{"compound": "defect chalcopyrite Al2HgS4", "system": "(101) facet", "method": "r2SCAN+rVV10", "surface energy [J/m2]": 0.7}
{"compound": "barium strontium magnesium phosphide (BaSrMgP2)", "space_group": "Cmc21", "system": "(021) facet", "method": "r2SCAN+rVV10", "remark": "may be polar", "surface energy [J/m2]": 0.9}
{"compound": "SnTe2", "space_group": "P-3m1", "system": "(01-13) surface", "method": "r2SCAN", "surface energy [J/m2]": 0.1}
{"compound": "strontium praseodymium aluminum oxide (SrPrAl3O7)", "space_group": "Cmm2", "system": "(331) facet", "method": "r2SCAN", "surface energy [J/m2]": 1.5}
{"compound": "intermetallic LiBa2In7", "space_group": "P-4m2", "system": "(101) facet", "method": "r2SCAN+rVV10", "surface energy [J/m2]": 0.8}
{"compound": "scandium iron telluride (Sc6FeTe2)", "space_group": "P-62m", "system": "(10-10) facet", "method": "r2SCAN", "surface energy [J/m2]": 0.8}
{"compound": "NbWB3", "space_group": "Cmcm", "system": "(101) surface", "method": "r2SCAN", "surface energy [J/m2]": 2.3}
{"compound": "Sr4CdTl3", "space_group": "I4/mmm", "system": "(100) surface", "method": "PBEsol", "surface energy [J/m2]": 0.6}
{"compound": "intermetallic NdCu4Be", "space_group": "P-6m2", "system": "(11-22) facet", "method": "r2SCAN", "surface energy [J/m2]": 1.5}
{"compound": "LaCuOTe", "space_group": "P4/nmm", "system": "(103) surface", "method": "r2SCAN", "surface energy [J/m2]": 0.7}
{"compound": "intermetallic ZrNiIr", "space_group": "P63/mmc", "system": "(21-30) facet, spin-restricted", "method": "r2SCAN", "surface energy [J/m2]": 2.2}
{"compound": "intermetallic ScTiNi2Sn2", "space_group": "R3m", "system": "(01-15) facet, spin-restricted", "method": "r2SCAN", "surface energy [J/m2]": 1.7}